Simulation summary

Q: What does RPBE//r2SCAN+rVV10 give for the reaction Mn(CH3CN)2* + 2 Cl* → Mn vacancy + MnCl2(CH3CN)2(g) at a top Mn atom (originally bonded to 5 Cl) on (10-14) facet of MnCl₂ (1.58 nm² cell) (remark: not checked against measurements; a state may be metastable)?
A: The energy required for desorption of the etch product is 0.31 eV.

Task: estimate the ωB97M-V//r2SCAN+rVV10 result for the reaction Ni(HCOO)2* → Ni vacancy + Ni(HCOO)2(g) at a top Ni atom (originally bonded to 5 F) on NiF2(110) (1.20 nm² cell) (remark: not checked against measurements; another spin state is close in energy).
Answer: energy required for desorption of the etch product 6.00 eV

Q: What does RPBE//r2SCAN+rVV10 give for the reaction Ni(tfac)2* → Ni(tfac)2(g) (tfac = trifluoroacetylacetonate) at the added Ni atom (originally bonded to 3 Ni) on Ni(111) slab with an adatom (1.30 nm² cell) (remark: not checked against measurements; another spin state is close in energy; crowded by its periodic images)?
A: The energy required for desorption of the etch product is -1.87 eV.

Task: estimate the HSE06-D3(BJ)//r2SCAN+rVV10 result for the reaction Zr(NMe3)2* + 4 F* → ZrF4(NMe3)2(g) at the added Zr atom (originally bonded to 6 F) on β-ZrF₄(100) plus one ZrF₄ formula unit (1.54 nm² cell) (remark: not checked against measurements).
Answer: energy required for desorption of the etch product 2.16 eV